DFT results

B2 MnPt [Pm-3m] was studied in revTPSS (remark: not the ground state), where its magnetic moment per atom equals 2.26 μB/atom.

Within DFT (LDA), Ru5Rh [Pmm2] (+4.5% uniaxial strain along [100], other dimensions held) is found to have a calculated energy gap of 0.00 eV.

Within DFT-PBE, InAlAsSb [R3m] (on the lattice of InGaAsSb) (remark: doubtful) is found to have an electronic density of states near the Fermi level (within about 0.2 eV) of 0.041 states/eV per atom.

TiMo [Cmmm] was studied in DFT-PBEsol, where its E$_{form}$ equals -0.09 eV/atom.

Within SevenNet-0 (machine-learned potential), IrPt$_{3}$GeSi$_{3}$ [Pm] (remark: without LO-TO splitting) is found to have a highest phonon wavenumber at q = 0 (without LO–TO splitting) of 331 cm^-1.

Within GW (G0W0@PBE), MgTe (magnesium telluride) [P6$_{3}$/mmc] (at 4 gigapascals) is found to have a calculated smallest valence-to-conduction band gap at the same k-point of 1.693 eV. In the lab, MgTe (zincblende, F-43m) at ambient pressure shows a band gap of 3.4 eV (direct, low temperature).

Within DFT-PBE, InAl2Bi3 [I-4m2] (remark: doubtful) is found to have an elastic stiffness c44 of 24.58 GPa, a polycrystalline Poisson's ratio ν (Hill average) of 0.275, a longitudinal sound velocity v$_{l}$ (polycrystalline) of 3.164 km s⁻¹, a transverse acoustic velocity v$_{T}$ in polycrystalline form of 1.763 km s⁻¹ and a θ$_{D}$ from the mean sound velocity of 177.8 K.

Within DFT-PBEsol, ordered CuIn$_{0.5}$Ga$_{0.5}$O$_{2}$ [P$\bar{3}$m1] (+3.38% shear deformation between [1$\bar{1}$00] and [0001]) is found to have an E(ε) − E(0) of 0.986 meV atom⁻¹ and a shear component of the stress tensor of 0.760 GPa.

Within DFT (LDA), a 2D sheet of In$_{6}$Se$_{5}$S (-2.4% equibiaxial in-plane strain) is found to have an ionization energy of 6.35 eV.

Within DFT-PBE, LaFe$_{3}$Si$_{2}$ [P6/mmm] (under biaxial strain of -2.4% in the (0001) plane) (remark: doubtful) is found to have an E(ε) − E(0) of 12.89 meV atom⁻¹.

Within CHGNet 0.3.0 (machine-learned potential), NiGa$_{2}$SnO$_{6}$ [P$\bar{6}$m2] is found to have a softest optical mode frequency at q = 0 (negative if unstable) of -97.28 cm^-1.

Within DFT-PBE, Mn6SnGe [P4/mmm] (+0.5% uniaxial strain along [100]) (remark: not the ground state) is found to have a V/N of 13.3 Å3/atom.

Within PBEsol+D3, orthorhombic zinc silicon nitride [Pna2$_{1}$] ((001)-plane biaxial strain: +1%, cell clamped out of plane) is found to have a hole effective mass m$_{h}$* harmonically averaged over directions of 1.143 m₀, an E(ε) − E(0) of 3.272 meV atom⁻¹ and an average in-plane stress (σ$_{xx}$ + σ$_{yy}$)/2 (tensile > 0) of 4.938 GPa.

Ti$_{2}$CN [P4/mmm] (under biaxial strain of +1.5% in the (100) plane) was studied in DFT-PBEsol, where its calculated energy gap equals 0.00 eV.

Mo$_{6}$GaP [Pm$\bar{3}$] was studied in PET-OMAD-S (machine-learned potential), where its B$_{0}$ equals 247 GPa.

cuprite-type silver(I) oxide (under biaxial strain of -2.4% in the (001) plane) was studied in PET-OMAD-S+D3(BJ) (machine-learned potential), where its E(ε) − E(0) equals -1.696 meV atom⁻¹ and its average in-plane stress (σ$_{xx}$ + σ$_{yy}$)/2 (tensile > 0) equals 0.516 GPa.